Au2Ga2SbBi3 (Pm); MACE-MPA-0 (machine-learned potential); V/N 26.5 Å^3/atom
WTaSe4 (C2/m), (100)-plane biaxial strain: +3%; optB88-vdW; strain energy 23.68 meV atom⁻¹; average in-plane stress (σxx + σyy)/2 (tensile > 0) 5.527 GPa
γ-Nb4N3 (I4/mmm); r2SCAN; DOS within ~0.2 eV of EF 0.373 states/eV per atom
Mg3SeTe2 (Imm2), (010)-plane biaxial strain: +1.5%; r2SCAN; unit cell dimension a 4.513 Å; b lattice parameter 13.19 Å; lattice constant c 6.361 Å; ρ 3.572 g cm⁻³; average nearest-neighbor distance 2.669 Å; d_min(Te–first shell) 2.800 Å